DFT results

1. RuMnCr2N (space group Amm2): DFT (r2SCAN) n(N 2p) per atom summed over filled states 4.2, nitrogen 2p band centre (filled states only, Fermi level at zero) -6.21 eV
2. CrMg6S8 (space group Fm-3m): DFT (r2SCAN) ω_p 1.36 eV, Fermi-surface rms average of v_F 1.37 ×10⁵ m/s, figure of merit ρ_0λ 39.0 ×10⁻¹⁶ Ω m², degree of transport spin polarisation 26 %